Computed values

Calculations on GaSb$_{3}$SnZn (space group Imm2) with r²SCAN+rVV10 yield an average phonon wavenumber of 133 1/cm, a θ$_{D}$ (from mean phonon frequency) of 254 K, a largest gap in the phonon spectrum of 0 1/cm, an energy of zero-point lattice vibrations of 24.7 meV atom⁻¹ and a specific heat at constant volume at 298 K of 0.232 J g⁻¹ K⁻¹.